Simulation summary

1. amorphous In-Ga-Zn oxide (In:Ga:Zn = 1:1:4), O atom (bonded to 1 In and 3 Zn; 2.84 Å from the defect) at an O vacancy holding one H (charge -1; as H on metal; the missing O was bonded to 1 In and 3 Zn; nearest metals Ga at 1.5 Å, In at 1.8 Å, Zn at 2.5 Å, Zn at 2.6 Å and Zn at 3.3 Å): r2SCAN (remark: not checked against measurements; a learned potential made the glass; metals trap two of the electrons, and in HSE06 such forms are almost never as stable as charge +1; without the cell's charged background, about 0.2 eV higher per unit of positive charge; with the core hole its sign may differ) initial-state O 1s binding-energy shift (relative to its element's mean in the defect-free film) -0.17 eV, initial-state O 1s binding-energy shift (relative to the same atom without the defect) -0.11 eV
2. Ru(0001), with a full layer of H in fcc hollows, (dimethylamino)trimethylsilane adsorbed, 1.01 nm² cell: transition-state theory on rev-vdW-DF2//r2SCAN+rVV10 (remark: not checked against measurements; another reaction may be faster) Arrhenius activation energy of molecular desorption (250 °C) 0.51 eV, log10 of the rate constant of molecular desorption in s⁻¹ (150 °C) 10.8, log10 of the rate constant of molecular desorption in s⁻¹ (250 °C) 11.9, log10 of the rate constant of molecular desorption in s⁻¹ (350 °C) 12.7
3. Si (Fd-3m), N on Si's site at the 90° Shockley partial, Burgers vector 1/6⟨112⟩, line along ⟨110⟩, glide plane (111), core structure: glide set, with the double-period reconstruction, one defect per 15.4 Å of line: HSE06 on r2SCAN geometries (remark: the same calculation in r2SCAN missed its lab check) binding energy to the dislocation (positive if they attract, charge 0) 1.27 eV, binding energy to the dislocation (positive if they attract, charge +1) 1.26 eV, binding energy to the dislocation (positive if they attract, charge -1) 1.51 eV
4. gas-phase dissociative electron attachment e⁻ + WCl5(NCMe) → WCl5⁻ + MeCN, NCMe: acetonitrile: r2SCAN-D4//ωB97X-D3(BJ) (remark: not checked against measurements) thermochemical threshold energy at 0 K -2.27 eV
5. 4H-SiC, carbon-on-silicon antisite defect next to fluorine on the carbon site, 4H polytype, charge +3, Cs symmetry, local vibrational mode: the 2nd highest of 2: r2SCAN (remark: may lie within the host's longitudinal optical band) harmonic wavenumber 1011 cm-1, harmonic wavenumber (¹³C in place of ¹²C at the defect's C) 992 cm-1
6. one Fe atom on free-standing monolayer 1T-TiS2 with one S vacancy in the upper face: rev-vdW-DF2 on r2SCAN+rVV10 geometries (remark: not checked against measurements) barrier to pass through the sheet from where it lands (from above) 1.30 eV, barrier to pass through the sheet from where it lands (from below) 1.79 eV
7. SrAu3Al2 (No. 62), r2SCAN structure, axes b < c < a: r2SCAN + spin-orbit coupling + Boltzmann transport with a constant mean free path (remark: the same calculation in r2SCAN missed its lab check) apparent carrier density from the size of the mean Hall coefficient at 295 K 1.02 ×10²² cm⁻³, Hall mobility at 295 K per nm of mean free path 2.22 cm²/(V s)
8. two-atom system of uncharged He and S in free space, lowest electronic state found: scalar-relativistic r2SCAN highest occupied orbital energy (0.05 Å apart) -10.47 eV, highest occupied orbital energy (0.07 Å apart) -10.26 eV, highest occupied orbital energy (0.1 Å apart) -10.03 eV, highest occupied orbital energy (0.125 Å apart) -9.93 eV, highest occupied orbital energy (0.15 Å apart) -9.88 eV, highest occupied orbital energy (0.2 Å apart) -9.82 eV